Q: What does DFT (r2SCAN) give for BaAl4O7 (C2/c)?
A: The shear modulus is 50.6 GPa, the Young's modulus is 131 GPa, the Poisson ratio is 0.30, the density is 3.58 g/cm³, the hydrostatic bulk modulus is 107 GPa and the universal anisotropy index is 0.38.